Calculated properties

With PBEsol, we obtain for Al on Ti's site in a stack of amorphous HfO2 between TiN(001) electrodes (in the electrode's outer plane at interface 1, at a site bonded to 5 N + 1 O, 8.6×10¹³ per cm²) (remark: one site in one model; only its sign was checked against measurements) an electron barrier shift (positive for an increase in effective work function) of -0.03 eV. With HSE06, we obtain for interstitial H in a stack of amorphous ZrO2 between TiN(001) electrodes with 5.2 extra O per nm² (at interface 1, 2.0 Å away from the last atomic plane of the electrode, 8.6×10¹³ cm⁻²) (remark: one site in one model; only its sign was checked against measurements) an electron barrier shift (positive for an increase in effective work function) of -0.12 eV. With HSE06, we obtain for Cl_C in the Ti3AlC(001)/m-HfO2(001)/Ti3AlC(001) stack (within the electrode, d = 0.8 Å from interface 1, site with 6 Ti bonds, 7.5×10¹³ cm^-2) (remark: one site in one model; the defect moves or rebonds away from this site; includes a wider rearrangement of the stack; the oxide holds a little charge at the Fermi level; run without spin; only its sign was checked against measurements) an electron barrier shift (positive for an increase in effective work function) of 0.01 eV.